{"formula": "anti-K2NiF4-type Bi₂Ca₄O", "xc": "r2SCAN+rVV10", "bulk modulus [GPa]": 51}
{"formula": "Hf₆NZr₃(130) surface", "sg": "No. 36", "xc": "r2SCAN+rVV10", "surface energy [J/m2]": 2.1}